Computed values

amorphous phase of In-Ga-Zn-O with 1:1:4 cation stoichiometry, O atom (bonded to 2 Ga and 1 Zn; 3.18 Å from the defect) at an O vacancy holding two H (charge 0; as two H on metals; the missing O was bonded to 1 In and 3 Zn; nearest metals Zn at 1.9 Å, Zn at 2.1 Å, Zn at 2.3 Å, In at 2.6 Å and Zn at 3.1 Å) by HSE06 on r2SCAN geometries (remark: such values missed their lab check; a learned potential made the glass) -> ¹⁷O quadrupolar coupling constant C_Q 6.02 MHz
In-Zn-O in the amorphous phase (In:Zn at. ratio 5:1), O atom (bonded to 4 In and 1 Zn; 3.47 Å from the defect) at an O vacancy holding one H (charge -1; as H on metal; the missing O was bonded to 3 In; nearest metals In at 1.9 Å, In at 2.0 Å, In at 2.4 Å, In at 2.7 Å and Zn at 4.0 Å) by LAK on r2SCAN geometries (remark: such values missed their lab check; a learned potential made the glass; the structure isn't a minimum in HSE06; it may ionize in a larger cell; metals trap two of the electrons, and in HSE06 such forms are almost never as stable as charge +1; the sign means little, as η is near 1) -> ¹⁷O quadrupolar coupling constant C_Q 1.29 MHz
amorphous phase of In-Ga-Zn-O with 2:1:3 cation stoichiometry, O atom (bonded to 2 In and 1 Zn; 3.88 Å from the defect) at interstitial H (charge -1; as a hydroxyl; nearest metals Zn at 2.3 Å, Zn at 2.4 Å, Zn at 2.5 Å, In at 2.5 Å and Zn at 2.7 Å) by LAK on r2SCAN geometries (remark: such values missed their lab check; a learned potential made the glass; it may ionize in a larger cell; metals trap two of the electrons, and in HSE06 such forms are almost never as stable as charge +1; includes a lasting rearrangement of the glass) -> ¹⁷O quadrupolar coupling constant C_Q 5.19 MHz
a-InGaZnO4 (low density, 5.53 g/cc), O atom (bonded to 4 In; 3.64 Å from the defect) at interstitial H (charge +1; as a hydroxyl; nearest metals Ga at 2.4 Å, Ga at 2.5 Å, In at 2.7 Å, Ga at 2.8 Å and In at 3.5 Å) by LAK on r2SCAN geometries (remark: such values missed their lab check; a learned potential made the glass) -> ¹⁷O quadrupolar coupling constant C_Q 1.02 MHz
amorphous phase of In-Ga-Zn-O with 2:1:1 cation stoichiometry, O atom (bonded to 1 In, 1 Ga and 1 Zn; to 2 In, 1 Ga and 1 Zn without the defect; 3.18 Å from the defect) at an O vacancy holding one H (charge +1; as H on metal; the missing O was bonded to 3 In and 1 Zn; nearest metals Zn at 1.9 Å, In at 2.2 Å, In at 2.4 Å, In at 2.6 Å and In at 3.5 Å) by HSE06 on r2SCAN geometries (remark: such values missed their lab check; a learned potential made the glass) -> ¹⁷O quadrupolar coupling constant C_Q 4.33 MHz
amorphous In-Ga-Zn oxide (In:Ga:Zn = 5:1:6), O atom (bonded to 2 In and 2 Zn; to 2 In and 1 Zn without the defect; 3.62 Å from the defect) at an O vacancy holding one H (charge -1; as H on metal; the missing O was bonded to 1 In, 1 Ga and 2 Zn; nearest metals Zn at 2.0 Å, In at 2.1 Å, Zn at 2.3 Å, Ga at 2.4 Å and Zn at 2.9 Å) by LAK on r2SCAN geometries (remark: such values missed their lab check; a learned potential made the glass; it may ionize in a larger cell; metals trap two of the electrons, and in HSE06 such forms are almost never as stable as charge +1) -> ¹⁷O quadrupolar coupling constant C_Q -2.98 MHz
amorphous phase of In-Ga-Zn-O with 4:1:1 cation stoichiometry, O atom (bonded to 2 In and 1 Ga at 1.81 to 2.20 Å), defect-free, quenched sample 3 by HSE06 on r2SCAN geometries (remark: such values missed their lab check; a learned potential made the glass) -> ¹⁷O quadrupolar coupling constant C_Q -3.69 MHz
amorphous phase of In-Ga-Zn-O with 4:2:3 cation stoichiometry, O atom (bonded to 1 In, 1 Ga and 2 Zn at 1.92 to 2.37 Å), defect-free, quenched sample 4 by r2SCAN (remark: such values missed their lab check; a learned potential made the glass) -> ¹⁷O quadrupolar coupling constant C_Q -2.17 MHz, electric-field-gradient (EFG) asymmetry η 0.12
amorphous Ga2O3, O atom (bonded to 3 Ga at 1.86 to 1.89 Å), defect-free, quenched sample 4 by r2SCAN (remark: such values missed their lab check; a learned potential made the glass) -> ¹⁷O quadrupolar coupling constant C_Q 5.71 MHz, electric-field-gradient (EFG) asymmetry η 0.31
amorphous In-Zn oxide (In:Zn = 1:1), O atom (bonded to 4 In; 2.97 Å from the defect) at interstitial H (charge -1; as H on metal; nearest metals Zn at 1.7 Å, In at 1.9 Å, Zn at 2.5 Å, Zn at 3.2 Å and In at 3.3 Å) by LAK on r2SCAN geometries (remark: such values missed their lab check; a learned potential made the glass; usually not the lowest form at this charge) -> ¹⁷O quadrupolar coupling constant C_Q 1.01 MHz
amorphous phase of In-Ga-Zn-O with 3:1:1 cation stoichiometry, O atom (bonded to 3 In and 1 Zn; 3.77 Å from the defect) at an O vacancy (charge +2; the missing O was bonded to 3 In; nearest metals In at 2.2 Å, In at 2.2 Å, In at 2.7 Å, In at 3.4 Å and In at 3.6 Å) by r2SCAN (remark: such values missed their lab check; a learned potential made the glass; includes a lasting rearrangement of the glass) -> ¹⁷O quadrupolar coupling constant C_Q -0.72 MHz, electric-field-gradient (EFG) asymmetry η 0.68
amorphous phase of In-Ga-Zn-O with 1:2:1 cation stoichiometry, O atom (bonded to 2 In and 2 Ga; 2.84 Å from the defect) at interstitial H (charge -1; as H on metal; nearest metals Zn at 1.6 Å, In at 2.2 Å, Ga at 2.2 Å, Ga at 3.3 Å and Zn at 3.6 Å) by HSE06 on r2SCAN geometries (remark: such values missed their lab check; a learned potential made the glass; usually not the lowest form at this charge; includes a lasting rearrangement of the glass) -> ¹⁷O quadrupolar coupling constant C_Q 4.34 MHz
amorphous phase of In-Ga-Zn-O with 3:1:2 cation stoichiometry, O atom (bonded to 2 In, 1 Ga and 1 Zn; 3.26 Å from the defect) at an O vacancy holding one H (charge +1; as H on metal; the missing O was bonded to 4 In; nearest metals In at 2.1 Å, In at 2.3 Å, In at 2.3 Å, In at 2.5 Å and Ga at 3.5 Å) by r2SCAN (remark: such values missed their lab check; a learned potential made the glass) -> ¹⁷O quadrupolar coupling constant C_Q 3.02 MHz, electric-field-gradient (EFG) asymmetry η 0.52
In-Ga-O in the amorphous phase (In:Ga at. ratio 3:1), O atom (bonded to 1 In and 2 Ga; 3.98 Å from the defect) at an O vacancy (charge +2; the missing O was bonded to 4 In and 1 Ga; nearest metals Ga at 2.2 Å, In at 2.2 Å, In at 2.4 Å, In at 2.5 Å and In at 2.6 Å) by HSE06 on r2SCAN geometries (remark: such values missed their lab check; a learned potential made the glass; includes a lasting rearrangement of the glass) -> ¹⁷O quadrupolar coupling constant C_Q 6.42 MHz
In-Zn-O in the amorphous phase (In:Zn at. ratio 1:3), O atom (bonded to 1 In and 3 Zn; 2.94 Å from the defect) at an O vacancy holding one H (charge +1; as H on metal; the missing O was bonded to 2 In and 2 Zn; nearest metals Zn at 1.8 Å, Zn at 2.3 Å, In at 2.5 Å, In at 2.6 Å and Zn at 2.8 Å) by HSE06 on r2SCAN geometries (remark: such values missed their lab check; a learned potential made the glass) -> ¹⁷O quadrupolar coupling constant C_Q -2.46 MHz
Ga-Zn-O in the amorphous phase (Ga:Zn at. ratio 1:1), O atom (bonded to 2 Ga and 1 Zn; 2.57 Å from the defect) at an O vacancy holding one H (charge -1; as H on metal; the missing O was bonded to 2 Ga and 2 Zn; nearest metals Ga at 1.3 Å, Zn at 1.8 Å, Zn at 2.1 Å, Zn at 3.2 Å and Zn at 3.4 Å) by r2SCAN (remark: such values missed their lab check; a learned potential made the glass; metals trap two of the electrons, and in HSE06 such forms are almost never as stable as charge +1) -> ¹⁷O quadrupolar coupling constant C_Q 4.35 MHz, electric-field-gradient (EFG) asymmetry η 0.47
amorphous In-Zn oxide (In:Zn = 1:5), O atom (neighbours Zn at 1.93 Å (which has 4 O), Zn at 1.96 Å (4 O), In at 2.12 Å (5 O); 2.46 Å from the defect) at interstitial H (charge -1; as H on metal; nearest metals Zn at 1.6 Å, Zn at 1.7 Å, Zn at 2.7 Å, Zn at 2.8 Å and In at 2.8 Å) by HSE06 on r2SCAN geometries (remark: such values missed their lab check; a learned potential made the glass; usually not the lowest form at this charge) -> ¹⁷O quadrupolar coupling constant C_Q 2.42 MHz, electric-field-gradient (EFG) asymmetry η 0.89
In-Ga-O in the amorphous phase (In:Ga at. ratio 1:5), O atom (bonded to 3 Ga; 2.75 Å from the defect) (the higher in coupling of 2 such) at an O vacancy holding one H (charge -1; as H on metal; the missing O was bonded to 3 Ga; nearest metals Ga at 1.6 Å, In at 1.8 Å, Ga at 2.1 Å, Ga at 3.1 Å and Ga at 3.4 Å) by HSE06 on r2SCAN geometries (remark: such values missed their lab check; a learned potential made the glass; metals trap two of the electrons, and in HSE06 such forms are almost never as stable as charge +1) -> ¹⁷O quadrupolar coupling constant C_Q 6.27 MHz
amorphous phase of In-Ga-Zn-O with 5:1:3 cation stoichiometry, O atom (bonded to 3 In and 1 Zn at 2.11 to 2.35 Å), defect-free, quenched sample 1 by HSE06 on r2SCAN geometries (remark: such values missed their lab check; a learned potential made the glass) -> ¹⁷O quadrupolar coupling constant C_Q 4.04 MHz
amorphous phase of In-Ga-Zn-O with 2:3:1 cation stoichiometry, O atom (bonded to 2 In and 1 Ga; 3.72 Å from the defect) at an O vacancy (charge 0; the missing O was bonded to 1 In, 1 Ga and 1 Zn; nearest metals Ga at 1.4 Å, Zn at 2.0 Å, In at 2.0 Å, In at 3.3 Å and Zn at 3.4 Å) by r2SCAN (remark: such values missed their lab check; a learned potential made the glass) -> ¹⁷O quadrupolar coupling constant C_Q 4.64 MHz, electric-field-gradient (EFG) asymmetry η 0.86
amorphous phase of In-Ga-Zn-O with 1:1:2 cation stoichiometry, O atom (bonded to 4 Zn; 3.22 Å from the defect) at interstitial H (charge +1; as a hydroxyl; nearest metals Zn at 2.2 Å, Zn at 2.5 Å, Zn at 2.5 Å, In at 2.7 Å and Zn at 3.1 Å) by LAK on r2SCAN geometries (remark: such values missed their lab check; a learned potential made the glass) -> ¹⁷O quadrupolar coupling constant C_Q -2.29 MHz
amorphous phase of In-Ga-Zn-O with 2:1:2 cation stoichiometry, O atom (bonded to 3 In and 1 Zn; 3.96 Å from the defect) at an O vacancy (charge +2; the missing O was bonded to 1 Ga and 3 Zn; nearest metals Ga at 2.1 Å, Zn at 2.2 Å, Zn at 2.3 Å, Zn at 2.7 Å and Zn at 3.2 Å) by LAK on r2SCAN geometries (remark: such values missed their lab check; a learned potential made the glass; includes a lasting rearrangement of the glass; the sign means little, as η is near 1) -> ¹⁷O quadrupolar coupling constant C_Q -1.84 MHz
amorphous In2O3, O atom (bonded to 3 In at 2.11 to 2.21 Å), defect-free, quenched sample 1 by HSE06 on r2SCAN geometries (remark: such values missed their lab check; a learned potential made the glass) -> ¹⁷O quadrupolar coupling constant C_Q 5.31 MHz
amorphous phase of In-Ga-Zn-O with 2:2:1 cation stoichiometry, O atom (bonded to 1 In, 1 Ga and 1 Zn at 1.86 to 2.19 Å), defect-free, quenched sample 8 by HSE06 on r2SCAN geometries (remark: such values missed their lab check; a learned potential made the glass) -> ¹⁷O quadrupolar coupling constant C_Q 6.12 MHz